Computed values

With r²SCAN, we obtain for germanium monoarsenide (R-3, #148) a bulk elastic modulus of 22 GPa.
With r²SCAN, we obtain for HfPdGe (F-43m) a bulk elastic modulus of 149 GPa.